Simulation summary

| Formula | Symmetry | Case | Method | Remark | Result |
|---|---|---|---|---|---|
| AgAl$_{5}$Se$_{8}$ (silver aluminum selenide) | P-42m, #111 | - | SCAN | doubtful: it includes the strain energy of another functional's geometry | enthalpy of formation -0.89 eV per atom |
| MgPtP (magnesium platinum phosphide) | Pmc2$_{1}$, #26 | O-on-P substitution ($\mathrm{O_{P}}$) (site 1 of 2), 1 out of 8 | r²SCAN | - | DOS within ~0.4 eV of E$_{F}$ 0.263 states/eV per atom |
| NpSi$_{3}$ (neptunium silicide) | P4/mmm, #123 | Ta-on-Np substitution ($\mathrm{Ta_{Np}}$), 1 out of 8 | PBEsol | - | unit-cell parameter a 3.964 angstrom; lattice constant c 3.902 angstrom; average distance from the dopant site to its 12 nearest neighbors 2.760 angstrom; relative variation of the volume per atom -1.299 % |
| intermetallic Ba$_{2}$AgIn$_{7}$ | C222, #21 | Mg-on-In substitution ($\mathrm{Mg_{In}}$) (site 1 of 5), 1 out of 21 | HSE06 | - | DOS within ~0.4 eV of E$_{F}$ 0.340 states/eV per atom |
| Sc$_{2}$InAlN$_{4}$ (scandium indium aluminum nitride) | P4mm, #99 | (110) face, 11.1 Å slab | MS-PBEl | - | electron affinity χ 2.67 eV |
| V4NiGa | Cmmm | (010) surface, 18.6 Å film | HSE12 | - | electron work function 4.56 eV |
| intermetallic Mg$_{2}$Au$_{3}$Ag$_{3}$ | Immm, #71 | (100) face, 9.6 Å slab | HSE06 | - | calculated electronic band gap 0.00 eV |
| Zr4Ti2NbBi | Amm2 | - | LDA | doubtful: it includes the strain energy of another functional's geometry | enthalpy of formation -0.03 eV per atom |
| Sc$_{2}$Pt$_{4}$AlSi (scandium platinum aluminum silicide) | Amm2, #38 | - | r²SCAN | - | unit-cell parameter a 7.103 angstrom; b lattice parameter 3.576 angstrom; lattice constant c 10.15 angstrom |
| ordered Na$_{0.625}$Li$_{0.375}$ | Im-3m, #229 | Mg-on-Na substitution ($\mathrm{Mg_{Na}}$) (next to 8 Na), 1 out of 20 | PBEsol | doubtful | substitution energy E$_{sub}$ 0.32 eV |
| Mn6Co5Ge | Cmmm | (010) surface, 12.1 Å film | r²SCAN | - | calculated electronic band gap 0.00 eV |
| CaMg$_{2}$CdTe$_{3}$Se | Immm, #71 | - | PET-MAD-S 1.6 (machine-learned potential) | - | compression modulus 48 GPa |
| NaCuMnSe$_{2}$ (sodium copper manganese selenide) | Cm, #8 | Ag-on-Cu substitution ($\mathrm{Ag_{Cu}}$), 1 out of 6 | r²SCAN | - | calculated maximum gap around the Fermi energy 1.050 eV; calculated E$_{gap}$ (HOMO-LUMO) 1.050 eV |
| Y2GeAs | Cmcm | (001) surface, 7.9 Å film | PBEsol | - | DOS within ~0.2 eV of E$_{F}$ 0.599 states/eV per atom |
| Ta2NbWC4 | R3m | (11-20) surface, 4.7 Å film | HSE06 | - | calculated electronic band gap 0.00 eV |
| NaAlSe$_{2}$ (sodium aluminum selenide) | I-42d, #122 | Br-on-Se substitution ($\mathrm{Br_{Se}}$), 1 out of 16 | LDA | doubtful: the moment doesn't fit the electron count, so bands are partly filled on this k-mesh | M$_{tot}$ per cell 0.750 μ_B; highest spin magnetic moment among all atomic sites 0.067 μ_B |